compound; space group; system; theory; remark; result
extra Al atom in fluorosilicate glass (SiOF) with 7% F; -; defect charge +2, EF at mid-gap, mean over cells (lowest-energy site in each); PBEsol on r2SCAN geometries; "not checked against measurements; the glass is a bond-switching model"; "solution energy (against bulk Al) 3.25 eV; solution energy (against a free Al atom) -0.56 eV"
2H-MoTe2; P63/mmc; Si on Te's site, in the growth that favours it most, with chemical potentials relative to the elements of -0.59 eV for Si and -0.3 eV for Te; r2SCAN+rVV10 with HSE06 band edges; "a lower state may be missing; not checked against measurements"; formation energy with Fermi level at valence band top (charge -1) 2.92 eV
zircon-type HfO₄Si; -; As interstitial, most stable configuration on the diffusion path; DFT (r2SCAN); "a rival form or path lies close; not checked against measurements"; "lowest principal value of the elastic dipole (positive if it expands the crystal) (charge -1, Fermi level at the valence band top) 10.5 eV; middle principal value of the elastic dipole (positive if it expands the crystal) (charge -1, Fermi level at the valence band top) 26.4 eV; highest principal value of the elastic dipole (positive if it expands the crystal) (charge -1, Fermi level at the valence band top) 42.7 eV"
AsIn; -; F interstitial, [defect] = 1×10²⁰ cm⁻³, q = -1, ignoring scattering from mobile carriers; r2SCAN + T-matrix and Boltzmann transport; "this method missed its lab check on dopants that give free carriers; the defect's scattering is probably a little low; the host's gap nearly or wholly closes in this functional"; "mean phonon-defect scattering rate from the force-constant change alone (0.5 THz) 0.070 ns⁻¹; mean phonon-defect scattering rate from the force-constant change alone (1 THz) 2.5 ns⁻¹; mean phonon-defect scattering rate from the force-constant change alone (1.5 THz) 48 ns⁻¹; mean phonon-defect scattering rate from the force-constant change alone (2 THz) 25 ns⁻¹"
an isolated pair of neutral Zn and Zr atoms; -; lowest electronic state found; scalar-relativistic r2SCAN; -; "energy of the next electron configuration found above the lowest (1.3 Å apart) 0.08 eV; energy of the next electron configuration found above the lowest (1.4 Å apart) 0.01 eV; energy of the next electron configuration found above the lowest (1.5 Å apart) 0.09 eV; energy of the next electron configuration found above the lowest (1.6 Å apart) 0.23 eV; energy of the next electron configuration found above the lowest (1.8 Å apart) 0.45 eV; energy of the next electron configuration found above the lowest (2 Å apart) 0.65 eV"
Hf(MeCp)2Me(OMe) adsorbed on amorphous Si3N4 with 4.3 NH2 and 4.3 NH per nm²; -; molecular adsorption, coverage 0.43 nm⁻²; r2SCAN+rVV10; "not checked against measurements; one small patch, and a learned potential made the glass; the surface is metastable, as it has a lower form"; adsorption energy (negative if bound) -1.00 eV
pair of bare Ru(0001) and, as its reference, amorphous Al₂O₃ with 7.2 OH/nm²; -; "initial uptake of isopropoxodimethylaluminium after the inhibitor bis(dimethylamino)dimethylsilane (100 Pa; a full layer wherever it stays), precursor gas at 10 Pa"; transition-state theory on optB88-vdW//r2SCAN+rVV10 (no better than guessing on published processes); "r2SCAN+rVV10 missed its lab check on sticking probabilities; first steps on ideal surfaces, not a film's selectivity; one patch of a glass that a learned potential made; the limits are for a further step that takes 1 s or no time; the slab has a lower form; this approach missed its lab check on selectivity; uptake on Ru(0001) is rough"; "lower limit of log10 of the uptake rate on Ru(0001) over that on Al2O3 (150 °C) -8.5; upper limit of log10 of the uptake rate on Ru(0001) over that on Al2O3 (150 °C) -1.3"
LaAlO₃ in the amorphous state; -; reaction La-O + HF → La-F + H-O of one molecule with one La-O bond, for cleavage of one typical La–O bond of length 2.5 Å, La center bound to 8 O, departing O bound to 1 Al and 3 La, angles at O of 92°, 98° and 104° to the bond; PBE0-D3(BJ) on r2SCAN+rVV10 geometries; a learned potential made the glass; calculated gap of the cell at Γ (before the molecule comes) 5.87 eV
a-InGaZnO₄ at a low density of 4.75 g/cm³; -; O atom (bonded to 2 In and 2 Zn at 1.99 to 2.20 Å), no defects, quench #5; LAK on r2SCAN geometries; "such values missed their lab check; a learned potential made the glass"; quadrupole coupling C_Q of ¹⁷O -2.32 MHz
benzene adsorbed on amorphous SiO2 with 4.1 OH per nm²; -; molecular adsorption, coverage 0.69 nm⁻²; RPBE-D3//r2SCAN+rVV10; "the same calculation in r2SCAN+rVV10 missed its lab check; one small patch, and a learned potential made the glass; the surface is metastable, as it has a lower form"; adsorption energy (negative if bound) -0.68 eV
(2×1)-reconstructed Ge(100) surface with each dimer atom capped by a single H; -; "band of the symmetric N-C stretch of CH3 bonded to N (mixed with the rock of CH3 bonded to N; 3 modes per cell) at the reacting site after the step Ge-H* + Hf(NMe2)4 → Ge-Hf(NMe2)3* + HNMe2, simulation cell of 1.3 nm²"; DFT (PBEsol); the product may have lower forms; mean length of the stretching bonds 1.446 Å
clean vicinal Si(001)-2×1 with rebonded SB steps; -; "reaction SiHCl(g) → SiHCl* (addition to dangling bonds; the Si atom bridges the two sites) at two neighbouring rebonded atoms at a step's foot (bare Si and bare Si), surface supercell of 4.73 nm²"; RPBE//r2SCAN+rVV10; "not checked against measurements; a structure isn't fully relaxed; its electronic state is in doubt; the steps were kept buckled, though a level form with spins is lower in some methods"; reaction energy (from the separated reactants to the product) -2.67 eV
the reaction CH2CO* → CH2C* + O* on Ru(10-15); -; -; harmonic transition-state theory on rev-vdW-DF2; this method missed its lab check on barriers; "log10 of the forward rate constant in s⁻¹ (200 °C) 9.3; log10 of the forward rate constant in s⁻¹ (300 °C) 9.9; log10 of the forward rate constant in s⁻¹ (400 °C) 10.4; log10 of the backward rate constant in s⁻¹ (300 °C, per site at unit coverages) -0.9; log10 of the reaction probability per collision from the gas (300 °C) 0.0"
NTa₂; P3̄m1, #164; -; LAK; not checked against measurements; "ballistic conductance per area (across the (0001) plane) 0.932 ×10¹⁵ S/m²; ballistic conductance per area (across the (10-10) plane) 0.704 ×10¹⁵ S/m²; ballistic conductance per area (across the (11-20) plane) 0.706 ×10¹⁵ S/m²; ballistic conductance per area (across the (10-11) plane) 0.761 ×10¹⁵ S/m²; ballistic conductance per area (mean over all planes) 0.778 ×10¹⁵ S/m²"
AlN; -; P incorporated on the Al sublattice, charge -3, spin 1/2, about C1 symmetry, nucleus: P with 1 N at 1.81 Å and 3 Al at 2.43 to 2.55 Å, part of the defect and with the most spin; r2SCAN on HSE06 geometries; this charge is never the stable one; net spin on the atom (in its Voronoi cell) 0.503 electrons
adsorbed MoOI₃ on Si-terminated Mo₃Si(110); -; -; detailed balance with unit sticking on r2SCAN+rVV10//rev-vdW-DF2; the same calculation in rev-vdW-DF2 missed its lab check on binding energies; "log10 of the desorption rate constant in s⁻¹ (200 °C) -25.3; log10 of the desorption rate constant in s⁻¹ (300 °C) -17.5; log10 of the desorption rate constant in s⁻¹ (400 °C) -12.0"
clean Mo(110) surface after uptake of 14.3 Cl atoms/nm²; -; reaction 1/2 Cl2(g) → Cl(surface), cell area 0.84 nm²; RPBE//r2SCAN+rVV10; "r2SCAN+rVV10 missed its lab check; a rebuilt layer, which a real surface needn't reach"; "mean reaction energy (from zero up to this coverage) -1.61 eV; mean reaction energy (from 10.7 per nm² up to this coverage) -0.64 eV"
nitrogen ingress at the θ-CuAl₂(001) surface with Al termination; -; 1.4 N/nm², most stable site at depth ≤ 2.15 Å → most stable site at 2.15–5 Å depth; r2SCAN+rVV10 + harmonic transition-state theory on rescaled rev-vdW-DF2 geometries and vibrations; not checked against measurements; "log10 of the rate constant in s⁻¹ (200 °C) 4.4; log10 of the rate constant in s⁻¹ (300 °C) 6.0; log10 of the rate constant in s⁻¹ (400 °C) 7.0"
a free-standing (101) film of 6 cation layers cut from tetragonal (P42/nmc) HfO2; -; indexed on a 3.6 × 3.6 × 5.2 Å cell, bare, doped with 1 Nb for Hf and 1 N for O per 45 Å² cell, dopants in the middle layers; r2SCAN+rVV10; "not checked against measurements; the doped film is only metastable"; "mean effective coordination number of Nb 4.3; mean bond length of Nb 1.952 Å; mean Bader charge of Nb 2.70 e; mean number of cations bound to N 4; mean bond length of N 2.170 Å; mean Bader charge of N -1.53 e"
Si-O bond breaking by H₂O₂(aq), without O-O scission, in SiO₂ modeled as a Si(OSiH₃)₂(OH)-OSiH₃ cluster; -; 3 additional explicit water molecules, 1 M etchant, associative mechanism; ωB97M-V/C-PCM//B3LYP-D4; this method missed its lab check; "Gibbs energy of the reactant complex relative to the separated reactants (25 °C) 25.5 kJ/mol; Gibbs energy of the first intermediate relative to the separated reactants (adduct, 25 °C) 81.4 kJ/mol; Gibbs energy of the second transition state relative to the separated reactants (H transfer, 25 °C) 87.2 kJ/mol; Gibbs energy of the second intermediate relative to the separated reactants (adduct, 25 °C) 79.9 kJ/mol; Gibbs energy of the third transition state relative to the separated reactants (Si-O breaks, 25 °C) 83.1 kJ/mol; Gibbs energy of the product complex relative to the separated reactants (25 °C) 45.0 kJ/mol"
monoclinic (P21/c) ZrO2 with Fe on 12.5% of the cation sites and compensating vacancies on 3.12% of the O sites; -; stress-free, one quasi-random Zr28Fe4O62 cell; hybrid DFT (HSE06); not checked against measurements; mean optical permittivity 4.57
the gas-phase reaction Rh(iPr-amd)(cod) + H2 → RhH(cod) + HiPr-amd; -; cod: 1,5-cyclooctadiene, iPr-amd: N,N'-diisopropylacetamidinato; transition-state theory on PBE0-D3(BJ); "not checked against measurements; the saddle lies below the separated products; oxidative addition wasn't searched"; "log10 of the rate per molecule in s⁻¹ under 100 Pa of the co-reactant (200 °C) -3.5; log10 of the rate per molecule in s⁻¹ under 100 Pa of the co-reactant (300 °C) -2.3; log10 of the rate per molecule in s⁻¹ under 100 Pa of the co-reactant (400 °C) -1.4"
bare (100) face of MgO; -; C atom (bonded to 2 O, and to O of the surface) of intact adsorbed CO2, 0.71 nm⁻² coverage; r2SCAN ΔSCF on r2SCAN+rVV10 geometries; "not checked against measurements; less sure, as electrons probably drifted into a level that the hole pulls down"; "core-level C 1s binding-energy shift (relative to C bonded to 2 O in gaseous CO2) -3.79 eV; final-state (screening) part of the C 1s shift (relative to C bonded to 2 O in gaseous CO2) -2.47 eV"
amorphous HfO₂ layer between Pt(111) electrodes; -; interface #1; DFT (PBEsol); "one small model of the interface; the same calculation in HSE06 failed its lab check on electron barriers"; hole barrier from the Fermi level to the oxide's VBM 1.53 eV
reaction Ru(tmm)(CO)3(g) + SiH4(g) → RuSi(s) + 2 C2H4(g) + 3 CO(g) + H2(g); -; tmm: trimethylenemethane; ωB97M-V with measured sublimation enthalpies and rev-vdW-DF2's formation energy of the solid; this method missed its lab check; reaction enthalpy at 298 K -0.20 eV
tetragonal (P42/nmc) Hf₀.₅Zr₀.₅O₂:Lu with Lu at a cation-site fraction of 6.25% and compensating V_O at an O-site fraction of 1.56%; -; lattice-matched to the polar phase's (111) plane under -2% biaxial strain, own minimum-energy orientation, cation disorder from a single Hf₁₅Zr₁₅Lu₂O₆₃ SQS; r2SCAN+rVV10; the tetragonal cell is distorted, and is tetragonal only on average; "mean Born effective charge of Lu 3.92 e; mean Born effective charge of Hf 5.22 e; mean Born effective charge of Zr 5.36 e; mean Born effective charge of O -2.64 e"
initially bare diamond(100), with symmetric dimers (2×1), after adsorbing 15.8 F per nm²; -; removal of one surface atom as CF4(g), 1.01 nm² cell; rev-vdW-DF2//r2SCAN+rVV10; "not checked against measurements; an upper bound; r2SCAN+rVV10's magnetism here may be an artefact"; removal energy (at the easiest site found, with any ligands taken from the surface) 7.03 eV
reaction WCl₆(gas) + 5/2 Si₂H₆(gas) ⟶ WSi₂(solid) + 3 SiCl₂(gas) + 15/2 H₂(gas); -; -; optB88-vdW//rev-vdW-DF2; this method missed its lab check, putting depositions too far uphill; "electronic reaction energy -0.33 eV; reaction free energy with each gas at 1 bar (200 °C) -4.83 eV; reaction free energy with each gas at 1 bar (300 °C) -5.67 eV; reaction free energy with each gas at 1 bar (400 °C) -6.52 eV"
thermal Ir ALD on Ir(111) with CpIr(C2H4)2 as the precursor, NH₃ as the first co-reactant and H₂ as the second; -; doses: 10 Pa for 2 s then 100 Pa for 10 s then 100 Pa for 10 s, with 5 s purges; a mean-field microkinetic model on optB88-vdW//rev-vdW-DF2 (worse than guessing on published processes); "this model missed its lab check; the model has no sink for the precursor's carbon, so any that stays limits growth; no growth of Ir, with solid C favoured; that may be false, as this functional puts deposition too far uphill; not yet steady"; net Ir growth per cycle (200 °C) 0.019 atoms/nm²
NP-LaPtSn; -; DFT-r2SCAN optimised structure, b0 < a0 < c0; r2SCAN + SOC + Boltzmann transport with a constant relaxation time; "the same calculation in r2SCAN missed its lab check on Hall coefficients for a constant mean free path; the mean Hall coefficient's sign depends on the scattering that is assumed; so anisotropic that a polycrystal's value can lie far from the mean"; "ordinary weak-field Hall coefficient at 295 K (negative if electron-like) (field along a) 8.35 ×10⁻¹⁰ m³/C; ordinary weak-field Hall coefficient at 295 K (negative if electron-like) (field along b) -3.36 ×10⁻¹⁰ m³/C; ordinary weak-field Hall coefficient at 295 K (negative if electron-like) (field along c) 6.26 ×10⁻¹⁰ m³/C; ordinary weak-field Hall coefficient at 295 K (negative if electron-like) (averaged over directions) 3.75 ×10⁻¹⁰ m³/C"
gas-phase dissociation Ti(NH2)(NMe2)⁻ → Ti(NH2) + NMe2⁻; -; -; ωB97M-V//ωB97X-D3(BJ); not checked against measurements; dissociation energy at 0 K 3.40 eV
V_O filled by two H in amorphous In-Ga-Zn-O, In:Ga:Zn = 2:1:1; -; -; DD-PBE0; "a learned potential made the glass; not checked against measurements"; "standard deviation over sites of the reaction energy per H of filling the vacancy from H2 gas (charge 0 when empty and 0 when filled, Fermi level at the conduction band minimum) 0.18 eV; standard deviation over sites of the reaction energy per H of filling the vacancy from H2 gas (charge +2 when empty and 0 when filled, Fermi level at the conduction band minimum) 0.28 eV"